DFT results

We ran r2SCAN on cubic perovskite RbTaO$_{3}$ (remark: without LO-TO splitting) and found that its highest Γ-point phonon frequency is 487 cm^-1.

We ran PET-OMAD-S (machine-learned potential) on Nb$_{2}$RuMo (Pmmm) and found that its G$_{H}$ is 73.87 GPa, its Young's modulus (Voigt–Reuss–Hill average) is 199.2 GPa, its ν$_{VRH}$ is 0.348, its isotropic aggregate V$_{P}$ is 5.627 km s⁻¹, its v$_{t}$ (polycrystal) is 2.715 km s⁻¹ and its Θ$_{D}$ (elastic) is 361.6 K.

When ordered Mg$_{0.5}$Zn$_{0.5}$O (P-4m2) is calculated with PBEsol on HSE06 bands + SOC, the one-third of the trace of the electron mobility tensor at 300 K is 217.3 cm²/Vs, the electron mobility perpendicular to the c axis at 300 K is 218.9 cm²/Vs and the μ$_{e}$,∥c (300 K) is 214.0 cm²/Vs.

When RbAcSeTe (R3m) (at the lattice parameters of KAcSeTe) is calculated with HSE06, the computed electronic band gap is 2.71 eV.